DFT results

r2SCAN predicts that triclinic BaMo2O6 [P-1] has an E_f of -2.5 eV/atom.
r2SCAN+rVV10 gives rhombohedral CdSnAs [R-3m] a net magnetic moment μ of 0.0 μ_B/atom.
r2SCAN gives cubic FeGa4 [I-43d] a modulus of rigidity (G) of 39 GPa and a Young modulus of 100 GPa.
r2SCAN+U gives orthorhombic CuRh2O4 [Pnma] a net magnetic moment μ of 0.0 μ_B/atom.
r2SCAN gives triclinic CaAl2TaS6 [P-1] a volume of 21 Å^3/atom.
r2SCAN+rVV10 gives orthorhombic FeRuP3 [Cmc2_1] a volume of 14 Å^3/atom.
r2SCAN+U gives triclinic HfTi3O5 [P-1] a volume of 12 Å^3/atom.
PBEsol predicts that hexagonal MgVMo3N6 [P6_322] has a net magnetic moment μ of 0.1 μ_B/atom.